First-principles data

Task: estimate the HSE06 on r2SCAN geometries result for (10-10) cleavage with S replacing N atoms at the fracture plane in AlN (space group P63mc, no. 186) (wurtzite structure, 1.62 S per nm² or 1 per 4 primitive cells of the plane, neutral cell, cut between atomic planes 1.79 Å apart, with Al and N outermost on both sides) (remark: not checked against measurements; may depend on the slab's thickness).
Answer: change in the relaxed work of separation per S atom (its segregation energy from the crystal to the new surface, negative if it embrittles) -4.24 eV, relative change in the relaxed work of separation (from the pure crystal's) -23.6 % and relaxed work of separation (both faces together) 3.57 J/m²